Computed values

Q: What does HSE06 give for the (331) surface of cubic Rb2TiF6 (Fm-3m) (ending in 2 F over RbF, from the bulk band edges)?
A: The electron affinity is 2.83 eV.